Computed values

Crystal & System & Functional & Remark & Result \\
\hline
reaction IrCp(CO)2* → Ir(CO)2* + (Cp)* on Ir(211) precovered with 5.5 H per nm² & 1.82 nm² surface supercell & rev-vdW-DF2 & this method missed its lab check on clean surfaces' barriers; an adsorbate's ring lies on the surface, and has nearly left its metal; the saddle is mainly another motion than the bond's breaking & activation barrier from the adsorbed reactant 0.17 eV \\
reaction Rh(hfac)(CO)2* → Rh(CO)2* + hfac* on Rh(111) precovered with 7.6 O per nm² & 1.57 nm² cell, hfac: hexafluoroacetylacetonate & rev-vdW-DF2 & this method missed its lab check on clean surfaces' barriers; the layer rearranges into a higher form than its reference, and a lower one may exist; the layer has a lower arrangement that the search missed; the barrier may be too high, as the path starts above the reactants' lowest state; the search may have missed a lower arrangement of the layer & activation barrier from the adsorbed reactant 2.57 eV \\
the reaction CH3CH(CH3)OH* → CH3CH(CH2)OH* + H* on Mo(110) precovered with 2.7 CH2CHCH2 per nm² & 1.12 nm² cell & RPBE//rev-vdW-DF2 & the reactant is unbound in this method, so this means little & activation barrier from the adsorbed reactant 1.25 eV \\
the reaction HCHO* → CH2* + O* on Ru(0001) precovered with 1.9 (Cp) per nm² & 1.59 nm² cell & RPBE//rev-vdW-DF2 & - & activation barrier from the adsorbed reactant 0.85 eV; reverse activation barrier from the separately adsorbed products 1.72 eV \\